DFT results

Q: What does r²SCAN+rVV10 shifted to the HSE06 gap give for C<sub>7</sub>H<sub>12</sub>INO (P-1)?
A: The static refractive index n(0) is 1.73, the electronic part of the relative permittivity (ε<sub>el</sub>) is 3.01, the index of refraction at 589 nm is 1.76, the optical birefringence (λ → ∞) is 0.126, the birefringence value (Δn) at λ = 589 nm is 0.143 and the V-number is 37.

Q: What does r2SCAN give for cuspidine-type Nd<sub>4</sub>Ga<sub>2</sub>O<sub>9</sub>?
A: The shear modulus of elasticity is 53.5 GPa, the Young's modulus (Y) is 140 GPa, the Poisson's ratio ν is 0.31, the density is 6.10 g cm⁻³, the hydrostatic bulk modulus is 124 GPa and the universal anisotropy index A^U is 0.07.